Calculated properties

Formula  Space group  System  Method  Remark  Result
PtNi₂Si₃  #160  Al substitutional on Si (site 1 of 3), 1-in-12 replacement  HISS  -  DOS near EF (about ±0.4 eV) 0.288 states/eV per atom
RuFeSi  #63  Co substitutional on Fe, x_Co = 8.33%  r2SCAN meta-GGA  -  DOS near EF (about ±0.4 eV) 0.637 states/eV per atom; spin polarization ratio near the Fermi energy -44.48 %; total magnetic moment per cell 32.01 Bohr magnetons; highest spin moment of any atom 2.534 Bohr magnetons
Zr₃Pt₂Ni  #11  -  BEEF-vdW  -  DOS near EF (about ±0.4 eV) 0.775 states/eV per atom
CuCN₂ (copper(II) cyanamide)  #63  two-dimensional structure, N = 2 layers  rev-vdW-DF2  doubtful  DOS near EF (about ±0.4 eV) 0.238 states/eV per atom
CaPt₇Sb₂P₂  #139  In substitutional on Sb, 1-in-4 replacement  r2SCAN+SOC  -  DOS near EF (about ±0.4 eV) 0.343 states/eV per atom
Nb (columbium)  -  substitutional Si atom, 1-in-32 replacement  r2SCAN meta-GGA  -  DOS near EF (about ±0.4 eV) 1.239 states/eV per atom
Pt₂NiCuAl₆  #156  neutral Pt self-interstitial, 30-atom supercell  r2SCAN meta-GGA  -  DOS near EF (about ±0.4 eV) 0.201 states/eV per atom
Eu₅Bi₃  #193  -  r2SCAN meta-GGA  -  DOS near EF (about ±0.4 eV) 2.956 states/eV per atom; spin polarization ratio near the Fermi energy 99.15 %; highest spin moment of any atom 7.035 Bohr magnetons
MgLaAgIn  #216  -  r2SCAN meta-GGA  -  DOS near EF (about ±0.4 eV) 0.394 states/eV per atom
Sr₂Ni₃AuSb₄  #21  As substitutional on Sb (site 1 of 3), 1-in-12 replacement  HSE06 hybrid DFT  -  DOS near EF (about ±0.4 eV) 0.375 states/eV per atom
Sr₂Ag₄ZnAl₃  #115  -  r2SCAN+SOC  -  DOS near EF (about ±0.4 eV) 0.514 states/eV per atom
Co₃NiCu₆  #5  -  r2SCAN meta-GGA  -  DOS near EF (about ±0.4 eV) 0.634 states/eV per atom; spin polarization ratio near the Fermi energy -54.86 %; highest spin moment of any atom 1.950 Bohr magnetons; ΔE_mix vs. Immm Co₂Cu₃ and Immm Ni₂Cu₃ -4.965 meV/atom